Computed values

crystal, symmetry, system, functional, remark, E_surf [J/m²]
MoPt2, No. 71, "(110) face, thickness t = 6.8 Å", r²SCAN+SOC, doubtful: it includes the strain energy of another functional's geometry, 2.1
Zr5Ru, No. 12, "(100) face, thickness t = 20.5 Å", hybrid DFT (HSE06), doubtful: it includes the strain energy of another functional's geometry, 1.6
Ag2SiSe3, No. 36, "(100) face, thickness t = 12.0 Å", LAK, doubtful: it includes the strain energy of another functional's geometry, 0.2
Ni7Al3, No. 12, "(010) face, thickness t = 3.6 Å", DFT (r2SCAN), -, 2.3
LaNi2Al5, Immm, "(010) surface, 7.0 Å film", DFT-PBEsol, -, 1.7
Ba2PN3, No. 2, "(001) face, thickness t = 12.5 Å", r²SCAN+D3(BJ)-ATM+SOC, doubtful: it includes the strain energy of another functional's geometry, 1.0
MgZn2SSe2, P3m1, "(11-20) surface, 8.0 Å film", DFT (LDA), doubtful: it includes the strain energy of another functional's geometry, 0.5
AgNiS2, No. 194, "(11-20) face, thickness t = 8.3 Å", DFT-PBEsol, -, 0.6
AuCu2, No. 139, "(110) face, thickness t = 4.3 Å", MACE-MPA-0 (machine-learned potential), -, 0.9
UHg2, No. 191, "(10-10) face, thickness t = 8.8 Å", WC, doubtful: it includes the strain energy of another functional's geometry, 1.1
BaCuSnSb, No. 63, "(100) face, thickness t = 11.8 Å", DFT-PBEsol, -, 0.7
Mg3Y3CuGe2, P-62m, "(10-10) surface, 18.6 Å film", WC, doubtful: it includes the strain energy of another functional's geometry, 1.4
BaTeI, Immm, "(010) surface, 6.5 Å film", DFT-PBEsol, -, 0.1
InAl3As2Sb2, P3m1, "(11-20) surface, 8.5 Å film", HSE03, doubtful: it includes the strain energy of another functional's geometry, 0.4
ZrSbSe, No. 71, "(100) face, thickness t = 3.8 Å", DFT (LDA), doubtful: it includes the strain energy of another functional's geometry, 1.0
CuAu5Sn4, No. 79, "(110) face, thickness t = 11.8 Å", DFT-PBEsol, -, 0.6